At the r²SCAN level, tetragonal CeHfO4 (cerium hafnium oxide) in P-4m2 shows a total magnetic moment per atom of 0.0 Bohr magnetons per atom. According to PBE, orthorhombic BaTm2NiO5 (barium thulium nickel oxide) in Immm (remark: 4f moments left out) has a total magnetic moment per atom of 0.0 Bohr magnetons per atom. According to HSE06, trigonal LuCuSe2 (lutetium copper selenide) in P3m1 has a calculated smallest valence-to-conduction band separation at the same k-point of 2.43 eV. At the r2SCAN+rVV10 with independent particles and HSE06's gap, where absorption reaches 1 per μm level, Ag2MoO4 in Fd-3m (gap: HSE06, wavelength: 589, thickness: 500) shows a photon energy at which the absorption coefficient reaches 1 μm⁻¹ of 4.06 eV.